Computed values

crystal	case	functional	remark	infrared intensity (per cell, summed over both in-plane directions) [km/mol]
α-cristobalite SiO2(101) with 4.9 single silanols per nm²	band of the O-H stretch of hydrogen-bonded OH bonded to Si (the lower in wavenumber of 2 such; one mode per cell) at the reacting site after the step Mg-O-H* + Hf(NMe2)4 → Mg-O-Hf(NMe2)3* + HNMe2 (earlier: MgCp2 binds at O-H and loses Cp as CpH, then H2O replaces the grafted group's Cp with OH, releasing CpH), 1.6 nm² cell	PBEsol	not checked against measurements; the product may have lower forms; rough, from few k-points	2700